First-principles data

[an independent-particle absorption spectrum (r2SCAN+D4, shifted to HSE06's gap)] NbOBr₂ (P1̄) (remark: by direct transitions alone, 0.31 eV above the indirect gap): threshold energy hν for an absorption coefficient of 1 per micron = 2.07 eV
[r2SCAN+rVV10 with independent particles and HSE06's gap, where absorption reaches 1 per μm] CdInBr3 (Pnma) (remark: by direct transitions alone, 0.45 eV above the indirect gap): threshold energy hν for an absorption coefficient of 1 per micron = 3.12 eV